Computed values

Task: estimate the result of a mean-field microkinetic model on rev-vdW-DF2 (worse than guessing on published processes) for thermal ALD of CuAl2 on Al/Cu-terminated θ-CuAl2(101) from Cu(P(CH3)3)(acac), then Al(N(CH3)2)3, then H2 (doses: 10 Pa for 2 s then 100 Pa for 10 s then 100 Pa for 10 s, with 5 s purges, acac: acetylacetonate) (remark: this model missed its lab check; growth from the precursor alone may be false; the precursor already loosens a ligand as it lands; the model has no sink for the precursor's carbon, so any that stays limits growth; saturation is unsure, as dense layers rebuild the surface; no growth of CuAl2, with solid Al2O3 favoured; that may be false, as this functional puts deposition too far uphill; the co-reactant alone keeps depositing its own metal).
Answer: net growth per cycle (GPC) of Al at 400 °C 0.00 atoms/nm² and net growth per cycle (GPC) of Cu at 400 °C 0.00 atoms/nm²

Q: What does a mean-field microkinetic model on r2SCAN+rVV10//rev-vdW-DF2 (worse than guessing on published processes) give for thermal ALD of NiAl on Al/Ni-terminated NiAl(110) from Ni(tmeda)Cl2, then Al(CH3CH(CH2)CH3)3 (doses: 10 Pa for 2 s then 100 Pa for 10 s, with 5 s purges, tmeda: tetramethylethylenediamine) (remark: this model missed its lab check; the model has no sink for the precursor's carbon, so any that stays limits growth; the precursor may be bound too weakly, as this method favours another spin; no growth of NiAl, with solid C favoured; that may be false, as this functional puts deposition too far uphill; not yet steady)?
A: The net growth per cycle (GPC) of Al at 300 °C is 0.0097 atoms/nm² and the net growth per cycle (GPC) of Ni at 300 °C is 0.00 atoms/nm².

Task: estimate the result of a mean-field microkinetic model on optB88-vdW//rev-vdW-DF2 (worse than guessing on published processes) for thermal atomic layer deposition of CoAl on the Al/Co-terminated CoAl(110) surface with Co(iPr-DAD)2 followed by Al(CH3)2Cl and then H2 (doses: 10 Pa for 2 s then 100 Pa for 10 s then 100 Pa for 10 s, with 5 s purges, iPr-dad: 1,4-diisopropyl-1,4-diazabutadiene) (remark: this model missed its lab check; the model has no sink for the precursor's carbon, so any that stays limits growth; self-limited growth, with solid AlN favoured).
Answer: net growth per cycle (GPC) of Al at 300 °C 0.50 atoms/nm² and net growth per cycle (GPC) of Co at 300 °C 0.50 atoms/nm²

Task: estimate the result of a mean-field microkinetic model on RPBE//rev-vdW-DF2 (worse than guessing on published processes) for AB-type thermal RuAl ALD on Al/Ru-terminated RuAl(110) with RuH2(PF3)4 as pulse A and AlH3(N(CH3)3) as pulse B (doses: 10 Pa for 2 s then 100 Pa for 10 s, with 5 s purges) (remark: this model missed its lab check; growth from the precursor alone may be false; the cycles deposit an excess of the co-reactant's metal, with solid Al4C3 favoured; the co-reactant alone keeps depositing its own metal).
Answer: net growth per cycle (GPC) of Al at 200 °C 300000 atoms/nm² and net growth per cycle (GPC) of Ru at 200 °C 0.00 atoms/nm²